{"compound": "HgMnSeTe", "space_group": "P3m1", "method": "SevenNet-0 (machine-learned potential)", "stiffness matrix element C44 [GPa]": 8.02, "ν_VRH": 0.401, "longitudinal sound velocity vl (polycrystalline) [km s⁻¹]": 3.002, "polycrystalline shear wave velocity [km s⁻¹]": 1.222, "elastic-constant Debye temperature TD [K]": 130.9}
{"compound": "HgZr₂Mo", "space_group": "P4/mmm", "method": "PET-OMat-S (machine-learned potential)", "stiffness matrix element C44 [GPa]": 23.70, "ν_VRH": 0.372, "longitudinal sound velocity vl (polycrystalline) [km s⁻¹]": 3.817, "polycrystalline shear wave velocity [km s⁻¹]": 1.722, "elastic-constant Debye temperature TD [K]": 211.5}
{"compound": "Ca₂MnCl₆", "space_group": "R3̄", "method": "BEEF-vdW", "stiffness matrix element C44 [GPa]": 3.60, "highest spin magnetic moment among all atomic sites [μ_B]": 4.509, "ν_VRH": 0.284}
{"compound": "CaMnCl₆", "space_group": "R3̄", "method": "HSE06", "stiffness matrix element C44 [GPa]": 18.86, "highest spin magnetic moment among all atomic sites [μ_B]": 3.301, "ν_VRH": 0.249, "longitudinal sound velocity vl (polycrystalline) [km s⁻¹]": 3.854, "polycrystalline shear wave velocity [km s⁻¹]": 2.227, "elastic-constant Debye temperature TD [K]": 252.9}
{"compound": "Cs5AuO2Te", "space_group": "P4/mmm", "method": "SevenNet-l3i5 (machine-learned potential)", "stiffness matrix element C44 [GPa]": 3.34, "ν_VRH": 0.342, "longitudinal sound velocity vl (polycrystalline) [km s⁻¹]": 2.259, "polycrystalline shear wave velocity [km s⁻¹]": 1.107, "elastic-constant Debye temperature TD [K]": 107.8}
{"compound": "antiperovskite Co₃CuN", "method": "r2SCAN", "stiffness matrix element C44 [GPa]": 75.91, "highest spin magnetic moment among all atomic sites [μ_B]": 1.644, "ν_VRH": 0.297, "longitudinal sound velocity vl (polycrystalline) [km s⁻¹]": 6.497, "polycrystalline shear wave velocity [km s⁻¹]": 3.488, "elastic-constant Debye temperature TD [K]": 532.5}
{"compound": "CaIrRhO6", "space_group": "P-31m", "method": "SevenNet-l3i5 (machine-learned potential)", "stiffness matrix element C44 [GPa]": 30.20, "ν_VRH": 0.325, "longitudinal sound velocity vl (polycrystalline) [km s⁻¹]": 4.588, "polycrystalline shear wave velocity [km s⁻¹]": 2.338, "elastic-constant Debye temperature TD [K]": 330.8}
{"compound": "Cd2ScBiO6", "space_group": "R3", "method": "SevenNet-0 (machine-learned potential)", "stiffness matrix element C44 [GPa]": 55.15, "ν_VRH": 0.325, "longitudinal sound velocity vl (polycrystalline) [km s⁻¹]": 5.345, "polycrystalline shear wave velocity [km s⁻¹]": 2.722, "elastic-constant Debye temperature TD [K]": 381.4}
{"compound": "V2Ta4C3N3", "space_group": "P3m1", "system": "on the lattice of V2W4C3N3", "method": "PET-OMat-S (machine-learned potential)", "stiffness matrix element C44 [GPa]": 174.2, "ν_VRH": 0.270, "longitudinal sound velocity vl (polycrystalline) [km s⁻¹]": 7.239, "polycrystalline shear wave velocity [km s⁻¹]": 4.066, "elastic-constant Debye temperature TD [K]": 624.7}
{"compound": "Pd₉InSn₂", "space_group": "P4/mmm", "method": "SevenNet-0 (machine-learned potential)", "stiffness matrix element C44 [GPa]": 49.82, "ν_VRH": 0.381, "longitudinal sound velocity vl (polycrystalline) [km s⁻¹]": 4.244, "polycrystalline shear wave velocity [km s⁻¹]": 1.863, "elastic-constant Debye temperature TD [K]": 245.7}
{"compound": "Mg₃CdN₂O", "space_group": "P4/mmm", "method": "PBEsol", "stiffness matrix element C44 [GPa]": 43.16, "ν_VRH": 0.282, "longitudinal sound velocity vl (polycrystalline) [km s⁻¹]": 6.576, "polycrystalline shear wave velocity [km s⁻¹]": 3.626, "elastic-constant Debye temperature TD [K]": 528.8}
{"compound": "CoPd₂Cu₄", "space_group": "R3m", "method": "EAM (force field)", "stiffness matrix element C44 [GPa]": 34.25, "ν_VRH": 0.377, "longitudinal sound velocity vl (polycrystalline) [km s⁻¹]": 4.494, "polycrystalline shear wave velocity [km s⁻¹]": 2.000, "elastic-constant Debye temperature TD [K]": 287.1}
{"compound": "Hf₂TaTiCr₈", "space_group": "P4̄m2", "method": "MACE-MPA-0 (machine-learned potential)", "stiffness matrix element C44 [GPa]": 74.68, "ν_VRH": 0.356, "longitudinal sound velocity vl (polycrystalline) [km s⁻¹]": 5.320, "polycrystalline shear wave velocity [km s⁻¹]": 2.518, "elastic-constant Debye temperature TD [K]": 346.3}
{"compound": "Cs2LuScSe4", "space_group": "R-3m", "method": "SevenNet-0 (machine-learned potential)", "stiffness matrix element C44 [GPa]": 17.13, "ν_VRH": 0.281, "longitudinal sound velocity vl (polycrystalline) [km s⁻¹]": 3.364, "polycrystalline shear wave velocity [km s⁻¹]": 1.858, "elastic-constant Debye temperature TD [K]": 196.2}
{"compound": "Mo₄W₅", "space_group": "P3̄m1", "system": "same cell size and shape as Ta₄W₅", "method": "PET-OMAD-S (machine-learned potential)", "stiffness matrix element C44 [GPa]": 98.08, "ν_VRH": 0.322, "longitudinal sound velocity vl (polycrystalline) [km s⁻¹]": 4.883, "polycrystalline shear wave velocity [km s⁻¹]": 2.501, "elastic-constant Debye temperature TD [K]": 327.9}
{"compound": "CdHg₂S₂Se", "space_group": "R3m", "method": "vdW-DF-cx", "stiffness matrix element C44 [GPa]": 8.50, "ν_VRH": 0.411, "longitudinal sound velocity vl (polycrystalline) [km s⁻¹]": 3.235, "polycrystalline shear wave velocity [km s⁻¹]": 1.255, "elastic-constant Debye temperature TD [K]": 141.3}
{"compound": "Fe₇Ni", "space_group": "I4/mmm", "method": "PBEsol", "stiffness matrix element C44 [GPa]": 120.0, "ν_VRH": 0.275, "longitudinal sound velocity vl (polycrystalline) [km s⁻¹]": 5.796, "polycrystalline shear wave velocity [km s⁻¹]": 3.230, "elastic-constant Debye temperature TD [K]": 481.3}
{"compound": "Ca4Rh2Au2CN", "space_group": "I4/mmm", "method": "MACE-MPA-0 (machine-learned potential)", "stiffness matrix element C44 [GPa]": 22.14, "ν_VRH": 0.315, "longitudinal sound velocity vl (polycrystalline) [km s⁻¹]": 4.231, "polycrystalline shear wave velocity [km s⁻¹]": 2.200, "elastic-constant Debye temperature TD [K]": 271.1}
{"compound": "Dy₂Pt₅Si₂", "space_group": "P4/mmm", "method": "PET-OMat-S (machine-learned potential)", "stiffness matrix element C44 [GPa]": 80.57, "ν_VRH": 0.346, "longitudinal sound velocity vl (polycrystalline) [km s⁻¹]": 3.969, "polycrystalline shear wave velocity [km s⁻¹]": 1.925, "elastic-constant Debye temperature TD [K]": 248.7}
{"compound": "LaLiCdAs₂", "space_group": "P3m1", "method": "PET-OMAD-S (machine-learned potential)", "stiffness matrix element C44 [GPa]": 33.63, "ν_VRH": 0.273, "longitudinal sound velocity vl (polycrystalline) [km s⁻¹]": 4.205, "polycrystalline shear wave velocity [km s⁻¹]": 2.350, "elastic-constant Debye temperature TD [K]": 272.9}
{"compound": "SrAgTeBr", "space_group": "P4/nmm", "method": "PET-OMat-S (machine-learned potential)", "stiffness matrix element C44 [GPa]": 12.93, "ν_VRH": 0.328, "longitudinal sound velocity vl (polycrystalline) [km s⁻¹]": 2.787, "polycrystalline shear wave velocity [km s⁻¹]": 1.411, "elastic-constant Debye temperature TD [K]": 153.4}
{"compound": "Ba₂RuN₂", "space_group": "I4/mmm", "method": "PBEsol", "stiffness matrix element C44 [GPa]": 16.92, "ν_VRH": 0.323, "longitudinal sound velocity vl (polycrystalline) [km s⁻¹]": 3.965, "polycrystalline shear wave velocity [km s⁻¹]": 2.026, "elastic-constant Debye temperature TD [K]": 241.9}
{"compound": "RbBaCl₃", "space_group": "P4/mbm", "method": "PET-OMAD-S (machine-learned potential)", "stiffness matrix element C44 [GPa]": 7.29, "ν_VRH": 0.338}
{"compound": "PtNi₂CuTi₄", "space_group": "P4mm", "method": "r2SCAN", "stiffness matrix element C44 [GPa]": 62.68}